First-principles data

Crystal, Symmetry, Case, Theory, Remark, Result
gas-phase reaction Al(CH3CH(CH3)O)(CH3)2 + cyclo[OSiH2OSiH2] → Al(OSiH2OSiH2CH3)(CH3CH(CH3)O)(CH3), -, second reactant: a molecular model of a siloxane ring of two Si; surface modeled: silica, transition-state theory with Eckart tunneling on ωB97M-V//ωB97X-D3(BJ), "not checked against measurements; overstated, as the saddle lies below the reactants", log10 of the fraction of collisions leading to reaction at 100 °C (high-pressure limit) -0.7; log10 of the fraction of collisions leading to reaction at 200 °C (high-pressure limit) -1.9; log10 of the fraction of collisions leading to reaction at 300 °C (high-pressure limit) -2.8; log10 of the fraction of collisions leading to reaction at 400 °C (high-pressure limit) -3.4
"the aqueous conversion of [Zn(C2H7NO)2(H2O)2]²⁺ (octahedral, singlet, ligand bound by 2 alcohol OH and 2 amine N, protonated at coordinated alcohol O ×2) to [Zn(C2H7NO)2(H2O)]²⁺ (trigonal bipyramidal, singlet, ligand bound by 2 alcohol OH and 2 amine N, protonated at coordinated alcohol O ×2)", -, "balanced by liquid water; ligand, in any protonation state: ethanolamine", PBE0-D3(BJ)/SMD//B3LYP-D4 with no outer waters, not checked against measurements, Gibbs energy change under standard-state conditions at 25 °C -1.3 kJ mol⁻¹
the aqueous equilibrium [Ag(C2H3N3)(H2O)2]⁺ ⇌ [Ag(C2H2N3)(H2O)] + H2O + H⁺, -, "ligand, in any protonation state: 1,2,4-triazole", DLPNO-CCSD(T)/CBS//B3LYP-D4 plus ωB97M-V/SMD solvation with no outer waters and a literature proton hydration energy, the same calculation in ωB97M-V/SMD missed its lab check; the method's mean absolute error on like measurements is 4.4 log units, acid ionization constant (pK_a) at 25 °C 6.8
Ni, Fm-3m, "interstitial Cl, ferromagnetic, most stable site, Cl next to 6 Ni", RPBE, -, minimum Cl-Ni distance 2.07 Å; separation of the chlorine atom from the closest ideal Cl-neighboring nickel lattice site 1.78 Å
Hf(NH3)I3* → Hf(NH2)(HI)I2* on Hf/N-terminated HfN(100), -, -, rev-vdW-DF2, this method puts whole depositions too far uphill; the program warned about an electronic state, "energy change of the surface reaction, each species adsorbed on its own 0.87 eV"
amorphous indium gallium oxide with an atomic In:Ga ratio of 3:1, -, "In atom (bonded to 5 O at 2.08 to 2.24 Å), pristine structure from quench run 1", HSE06 on r²SCAN geometries, "such values missed their lab check, which had only other elements; a learned potential made the glass", C_Q(¹¹⁵In) -242 MHz
reorganized amorphous InGaZnO4 surface with OH termination after HCl adsorption to a coverage of 6.9 nm⁻², -, "removal of one surface atom as InCl3(g), cell area 1.16 nm²", rev-vdW-DF2//r²SCAN+rVV10, "not checked against measurements; a rebuilt layer, which a real surface needn't reach; an upper bound; one patch of a glass that a learned potential made", "lowest-energy removal cost among the sites examined, any ligands taken off the surface 2.38 eV"
H-covered 3C-SiC(001)-2×1, -, "band of the Si-H stretch of SiH bonded to two C and Si (2 modes per cell) at the reacting site before the step CH3(g) + H* → CH4(g) (at a surface Si atom), simulation cell of 1.5 nm²", PBEsol, -, average length of the bonds undergoing the stretching vibration 1.500 Å
the gas-phase reaction SrH2 → SrH + H, -, -, a collision-limit estimate on PBE0-D3(BJ), not checked against measurements, log10 of an upper bound on the high-pressure rate constant in s⁻¹ at 200 °C -9.2; log10 of an upper bound on the high-pressure rate constant in s⁻¹ at 300 °C -4.9; log10 of an upper bound on the high-pressure rate constant in s⁻¹ at 400 °C -1.9
amorphous Ta2O5 with 4.7 OH per nm², -, "reaction O-[C3H9Si]* + Ru(EtCp)2 → O-Ru(EtCp)* + [C3H9Si]EtCp (Ru(EtCp)2 = bis(ethylcyclopentadienyl)ruthenium) at a full inhibitor layer of (dimethylamino)trimethylsilane (bound by SiMe3(NMe2) + H* → SiC3H9* + C2H7N; 3.9 per nm²), less one molecule per cell,, 1.27 nm² cell", ωB97M-V//r²SCAN+rVV10, not checked against measurements; one patch of a glass that a learned potential made; the slab has a lower form, "reaction energy with the products still adsorbed, referenced to the separated reactants 2.22 eV; reaction energy between isolated reactants and isolated products 3.11 eV"
gas-phase dissociative ionization e⁻ + YCl2(NHMe) → YCl2 + NHMe⁺ (rearranged) + 2 e⁻, -, -, ωB97M-V//ωB97X-D3(BJ), not checked against measurements, 0 K thermochemical limit for the reaction 9.98 eV
bare W(110), -, "reaction [C6H5N]H* + HfCp2Cl2 → [C6H5N]Hf(C5H5)2Cl* + HCl (HfCp2Cl2 = dichlorobis(cyclopentadienyl)hafnium) at a full inhibitor layer of aniline (bound by aniline → C6H6N* + ½ H2; 2.0 per nm²), 1.48 nm² cell, gas at 10 Pa", transition-state theory on rev-vdW-DF2//r²SCAN+rVV10, "not checked against measurements; from a constrained structure, not a true saddle; with estimated vibrations", "log10(r_net / s⁻¹) per site at 150 °C, competing reactions neglected -3.2; log10(r_net / s⁻¹) per site at 250 °C, competing reactions neglected -3.0; log10(r_net / s⁻¹) per site at 350 °C, competing reactions neglected -2.8"